Computed values

| Crystal | Space group | Theory | Lowest zone-centre optic mode frequency (negative when imaginary) [cm^-1] |
|---|---|---|---|
| SrRh₂P₂ | P3₂21 | PET-MAD-S 1.6 (machine-learned potential) | 105.1 |